crystal	space group	functional	zero-frequency electronic refractive index	clamped-ion dielectric permittivity ε(∞)	index of refraction at 589 nm	Abbe value	photon energy hν at the 1 per micron onset of direct absorption [eV]	theoretical absorption onset relative to the band gap [eV]
Cs4CdU3O12	Im-3m, No. 229	r²SCAN shifted to the HSE06 gap with spin–orbit coupling	2.08	4.33	2.15	20	3.34	0.22